Computed values

Q: What does HSE06 on r2SCAN geometries give for an O atom (bonded to 2 In, 1 Ga and 1 Zn at 1.84 to 2.30 Å) in amorphous InGaZnO4 of low density (5.24 g/cm³) (defect-free, quenched sample 6) (remark: such values missed their lab check; a learned potential made the glass)?
A: The quadrupole coupling C_Q of ¹⁷O is -3.06 MHz.